{"compound": "Li₅NaCl₃Br₃", "space_group": "P1", "method": "DFT-r2SCAN", "remark": "doubtful", "hole mass (harmonic mean over directions) [m_e]": 1.843}
{"compound": "LuGeTe₃", "space_group": "P3̄1m", "method": "LDA+U", "hole mass (harmonic mean over directions) [m_e]": 0.269}
{"compound": "MoSeTe", "space_group": "R3m", "method": "TM", "hole mass (harmonic mean over directions) [m_e]": 1.147}
{"compound": "ordered Cs₀.₄Na₀.₆H", "space_group": "C2/m", "method": "DFT-PBEsol", "remark": "doubtful", "hole mass (harmonic mean over directions) [m_e]": 1.362}
{"compound": "TlCdInI5Br", "space_group": "P1", "method": "DFT-PBEsol", "hole mass (harmonic mean over directions) [m_e]": 0.748, "shear modulus (Hill average) [GPa]": 5.78, "Young's modulus (Hill average) [GPa]": 15.46, "highest zone-centre vibration of the computed cell [cm⁻¹]": 152.6, "energy of mixing from TlCdInBr6 and TlCdInI6 in the P312 structure [meV/atom]": 0.287, "Poisson's ratio (Hill average)": 0.336}
{"compound": "Sr₂SiO₄", "space_group": "I4/mmm", "method": "r²SCAN+D3(BJ)", "hole mass (harmonic mean over directions) [m_e]": 1.112}
{"compound": "In3P2As", "space_group": "Imm2", "method": "DFT-r2SCAN", "hole mass (harmonic mean over directions) [m_e]": 0.130, "shear modulus (Hill average) [GPa]": 32.77, "Young's modulus (Hill average) [GPa]": 84.02, "Poisson's ratio (Hill average)": 0.282, "Vickers hardness (empirical estimate) [GPa]": 4.948}
{"compound": "AlInSc₅N₇", "space_group": "R3m", "method": "DFT-r2SCAN", "hole mass (harmonic mean over directions) [m_e]": 0.622}
{"compound": "InSi₃C₃N", "space_group": "Pm", "method": "SCAN+rVV10", "remark": "doubtful", "hole mass (harmonic mean over directions) [m_e]": 0.616}
{"compound": "Zn₄S₂SeTe", "space_group": "I4̄", "method": "optB88-vdW", "hole mass (harmonic mean over directions) [m_e]": 0.289}
{"compound": "Al₄GaN₂P₃", "space_group": "I4̄m2", "method": "HLE17", "remark": "doubtful", "hole mass (harmonic mean over directions) [m_e]": 0.400}
{"compound": "HgK₂SiSe₄", "space_group": "I4̄2m", "method": "vdW-DF2", "hole mass (harmonic mean over directions) [m_e]": 1.388, "shear modulus (Hill average) [GPa]": 9.35, "Young's modulus (Hill average) [GPa]": 24.53, "elastic constant C11 [GPa]": 35.19, "elastic constant C12 [GPa]": 14.39}